formula & method & d_min (film–substrate) [Å] & interfacial dipole energy [eV] \\
\hline
orthorhombic Sr₃P₄(010) with an orthorhombic ZrSi(010) overlayer & r2SCAN+rVV10 & 2.32 & 1.62 \\
tetragonal InGaSb₂(100) [zincblende (110)] with a hexagonal Hf₅Ge₃(10-10) overlayer & r2SCAN+rVV10 & 2.86 & -0.503 \\